luzonite-type In0.25Ga0.75As, Sn_Ga center, sublattice concentration 1/12 by r2SCAN -> cell parameter a 5.827 Å, average nearest-neighbor distance at the 4-coordinate dopant site 2.662 Å, relative change in volume per atom 2.517 %
ordered MoS0.75Te1.25 (Cm) by r²SCAN+rVV10 -> cell parameter a 28.25 Å, cell parameter along the b axis 3.397 Å, unit-cell parameter c 5.870 Å, cell angle beta (conventional cell) 100.4 deg